RPBE predicts that a threefold-coordinated N with a dangling bond (bonded to two Si and one Ga) near Si3N4/Al0.25Ga0.75N interfaces on polar Al0.25Ga0.75N faces (1.1 Å into the amorphous Si3N4 from interface 1, the metal face, (0001), of Al0.25Ga0.75N against Si3N4, total charge 0, reaction: N-H + H′2 → N-H′ + HH′) (remark: one path at one site in one model; an end point may not be fully relaxed; the path dips below its start; not checked against measurements) has a reaction energy of -0.23 eV.

r2SCAN+rVV10//rev-vdW-DF2 predicts that TiNCl* → TiN* + Cl* on the N/Ti-terminated TiN(100) surface (remark: the same calculation in rev-vdW-DF2 missed its lab check) has an activation energy from the adsorbed reactant of 1.37 eV.

HSE06 ΔSCF on r2SCAN+rVV10 geometries gives a C atom (in C9H24HfN3; bonded to 3 H and N; one of 3 alike) of the adsorbed product of the step Hf(NEtMe)4 → Hf(NEtMe)3* + NEtMe* on pristine α-Al2O3(0001) (surface coverage 0.73 nm⁻²) (remark: its lab check passed, but had no case like this; the product may have lower forms) a C 1s core-level binding energy (CLBE, from the surface's pre-adsorption vacuum level, aligned to one measured peak) of 290.44 eV.

r2SCAN predicts that substitutional magnesium in Si (N↑ − N↓ equivalent to 1 μB at q = -1 and 0 μB at q = -2) has a mass-weighted lattice relaxation ΔQ between the -1 and -2 charge states of 1.19 amu^½ Å and a max. atomic displacement, -1/-2 of 0.12 angstrom.

r2SCAN + Boltzmann transport with a constant mean free path predicts that TiNiSi-type LaPdSn (crystal structure from r2SCAN, cell edges b, a, c in order of increasing length) (remark: not checked against measurements) has a three-axis-averaged transverse orbital Δρ/ρ(0) at Bℓ = 100 T nm (ℓ the mean free path) of 2.9 %, a three-axis-averaged transverse orbital Δρ/ρ(0) at Bℓ = 1000 T nm (ℓ the mean free path) of 60 %, a longitudinal Lorentz-force magnetoresistance Δρ/ρ_0 (three-axis mean, B × mean free path = 100 T nm) of 1.3 % and a longitudinal Lorentz-force magnetoresistance Δρ/ρ_0 (three-axis mean, B × mean free path = 1000 T nm) of 23 %.

PBEsol ΔSCF on r2SCAN+rVV10 geometries gives a surface Al atom (bonded to 3 N, and to N of the adsorbate; level with the adsorbate-free surface's top heavy atom; one of 3 alike) beside the adsorbed product of the step Hf(NMe2)4 → Hf(NMe2)3* + NMe2* on pristine AlN (10-10) facet (surface coverage 1.08 nm⁻²) (remark: its lab check passed, but had no case like this; its calibration, in a metal, may not carry over; the product may have lower forms) an Al 2p3/2 core-level binding energy (CLBE, from the surface's pre-adsorption vacuum level, aligned to one measured peak) of 77.84 eV.

HSE06 (relaxed in HSE06) predicts that O2 as a molecular interstitial in an amorphous oxide with cation composition Ga:Zn = 2:1 (relative to gas-phase O2 with the Fermi level at the bottom of the conduction band, in the configuration beside a void that for defect charge 0 is triplet O2, one oxygen atom bonded to zinc at 2.34 Å and the other to no metal) (remark: a learned potential made the glass; not checked against measurements, and a related check on crystals missed; without dispersion; one site in one model) has an E_form, charge state -1 of -0.01 eV and an E_form, charge state -2 of -0.71 eV.

r2SCAN-D4//ωB97X-D3(BJ) predicts that the gas-phase dissociative ionization e⁻ + Co(CO)3(NO) → Co(CO)2(NO)⁺ + CO + 2 e⁻ (remark: not checked against measurements) has a 0 K thermochemical limit for the reaction of 10.03 eV.

PBE0-D3(BJ) predicts that the gas-phase reaction AsH2(OEt) → AsH + EtOH (remark: not checked against measurements; the products need a change of spin) has a ΔH‡_298K for a single step of 205.5 kJ mol⁻¹ and a ΔS^‡ for one step at 298 K, 1 bar of 7 J/(mol K).

ωB97X-D3(BJ) gives the product complex of the gas-phase ligand exchange Ga(CH3)3 + SiH2I2 → Ga(CH3)2I + SiH2ICH3 (singlet) a length of the Ga–C bond that is cleaved in the reaction of 4.20 angstrom, a Mayer bond order of the Ga–C bond broken in the reaction of 0.00, a length of the Si–I bond that is cleaved in the reaction of 3.92 angstrom, a Mayer bond order of the Si–I bond broken in the reaction of 0.03, a d(Ga–I) for the bond formed by the reaction of 2.53 angstrom and a Ga-I Mayer bond order (bond formed by the reaction) of 0.91.

ωB97X-D3(BJ) predicts that the reactant complex of the gas-phase abstraction Al(CH3)2Cl + H → Al(CH2)(CH3)Cl + H2 (doublet) has an entropy relative to the separated reactants at 298 K and 1 bar of -81.3 J/(mol K), an Al–H distance for the extra bond between the two reactants of 1.59 angstrom, an Al-H Mayer bond order (extra bond between the reactants) of 0.94, an overall charge on the first reactant's atoms by Hirshfeld (stockholder) partitioning of 0.17 e and a summed atomic spin populations Σρ_spin of the reactant 1 fragment of 0.97.

r2SCAN with HSE06 band edges predicts that the nitrogen interstitial in β-MoSi2 in P6_222 (at the chemical-potential limit giving the lowest formation energy, Δμ(N) = -1.87 eV (elemental reference)) (remark: an unsure finite-size correction; a lower state may be missing; not checked against measurements) has a formation energy at the VBM for charge state -1 of 4.95 eV and a formation energy ΔE_f with the Fermi level at the center of the bandgap of 4.68 eV.

transition-state theory on r2SCAN+rVV10 (no better than guessing on published processes) predicts that the initial uptake of AlCl3 with no inhibitor on bare W(110) versus amorphous SiO2 with 4.1 OH per nm² (precursor at 10 Pa) (remark: this method missed its lab check on sticking probabilities; first steps on ideal surfaces, not a film's selectivity; one patch of a glass that a learned potential made; the reference surface relaxed to a lower form; the slab has a lower form; this approach missed its lab check on selectivity; uptake on SiO2 may be too high; uptake on W(110) may be too high) has a log10 of the ratio of the uptake rate on W(110) to that on SiO2 at 150 °C of 0.0, a log10 of the ratio of the uptake rate on W(110) to that on SiO2 at 250 °C of 0.0 and a log10 of the ratio of the uptake rate on W(110) to that on SiO2 at 350 °C of 0.0.

r2SCAN-D4//ωB97X-D3(BJ) predicts that the dissociative attachment of a free electron to SiFI2 (gas phase, products SiFI⁻ and I) (remark: not checked against measurements) has a 0 K thermochemical limit for the reaction of 0.39 eV.

r2SCAN+rVV10//rev-vdW-DF2 gives the surface reaction SiH4* → SiH3* + H* on the Si-terminated MnP-type RhSi(011) surface (axes b < a < c) (remark: the same calculation in rev-vdW-DF2 missed its lab check) an activation energy from the adsorbed reactant of 0.12 eV and a TS energy vs. gas-phase reactant of -0.38 eV.

ωB97M-V//ωB97X-D3(BJ) predicts that the gas-phase dissociation ZrF4(py)⁺ (in loosely held pieces) → ZrF3(py)⁺ + F (py: pyridine) (remark: not checked against measurements) has a ΔE of dissociation at 0 K of 2.21 eV.

DD-PBE0 on HSE06 geometries gives a gallium monovacancy complexed with a substitutional tungsten impurity at the indium site in GaInO4Zn in P2/m (Ga and Zn ordered in rows, charge +2, spin 1, on the In site with 6 O at a mean 2.19 Å, about C1 symmetry, nucleus: O with 2 Ga at 1.89 to 2.17 Å and 2 Zn at 1.98 to 1.99 Å, 4.27 Å from the atom with the most spin) an isotropic part of the ¹⁷O hyperfine tensor of -10.4 MHz, an A_dip(¹⁷O) (A∥ = A_iso + 2A_dip) of -6.22 MHz and a net unpaired spin inside the atomic Voronoi polyhedron of 0.070 electrons.

binary-encounter-Bethe (BEB) theory on Hartree-Fock orbitals with an ωB97M-V threshold gives gaseous GaCl2(NH3) (name: amminedichlorogallium) (remark: not checked against measurements) an electron-impact ionisation rate coefficient for Maxwellian electrons at kT = 2 eV of 4.5e-16 m³/s, an electron-impact ionisation rate coefficient for Maxwellian electrons at kT = 3 eV of 3.2e-15 m³/s, an electron-impact ionisation rate coefficient for Maxwellian electrons at kT = 5 eV of 1.9e-14 m³/s and an electron-impact ionisation rate coefficient for Maxwellian electrons at kT = 10 eV of 9.1e-14 m³/s.

r2SCAN-D4//PBE0-D3(BJ) predicts that the gas-phase reaction Mn(allyl)2 → Mn(allyl) + allyl (remark: not checked against measurements; a ground state's spin is unsure) has an enthalpy of bond dissociation at 298 K of 224.2 kJ mol⁻¹.

PBEsol predicts that P substituting for Co at the coincidence interface of Si-terminated CoSi2(111) with Ta-terminated WC-type TaN(0001) (solute coverage 1 atom per 0.86 nm², 7:12 coincidence cell, 10.9° rotation, TaN strained -2.2% and -2.2%) (remark: the same calculation in r2SCAN missed its lab check; an idealized interface, with no sites tried inside the TaN; the conductor would break within itself first) has a Rice-Wang ΔW_sep per solute, solute retained on the cleaved TaN surface (< 0 embrittling) of -1.82 eV.

B3LYP-D4/C-PCM predicts that the second transition state in the aqueous cleavage of the Si-O bond of Si(OSi(OH)3)2F-OSi(OH)3 (a cluster model of SiO2) by HF with H3O⁺ (3 further explicit waters, etchant at 1 mol/L, its parts already together, associative path; at this point: Si-O breaks and H transfer) has a distance between the central Si and the leaving O of 1.861 angstrom and a magnitude of the imaginary wavenumber of 396 1/cm.

G₀W₀@r2SCAN + r2SCAN+rVV10 relaxation energies predicts that P on Se's site in monoclinic As2Se3 in P21/c (on the 4e site with 2 As neighbours at a mean 2.41 Å) (remark: a charge may not be stable; not converged with the cell's size; not checked against measurements) has a (0/-) charge transition level above the VBM of 0.97 eV.

rev-vdW-DF2 predicts that the formation of 2 NH2* from N2H4* on Rh(111) with acac preadsorbed at an areal density of 1.3 nm⁻² (1.57 nm² cell, acac: acetylacetonate) (remark: this method missed its lab check on clean surfaces' barriers; the clean surface's cell may differ in width) has a difference in gas-referenced transition-state energy between the covered and clean surfaces (covered − clean) of -0.12 eV.

binary-encounter-Bethe (BEB) theory on Hartree-Fock orbitals with an ωB97M-V threshold gives gaseous InCl3(thf) (name: trichloro(tetrahydrofuran)indium) (remark: not checked against measurements) an electron-impact ionisation rate coefficient for Maxwellian electrons at kT = 2 eV of 3.7e-16 m³/s, an electron-impact ionisation rate coefficient for Maxwellian electrons at kT = 3 eV of 3.6e-15 m³/s, an electron-impact ionisation rate coefficient for Maxwellian electrons at kT = 5 eV of 2.7e-14 m³/s and an electron-impact ionisation rate coefficient for Maxwellian electrons at kT = 10 eV of 1.5e-13 m³/s.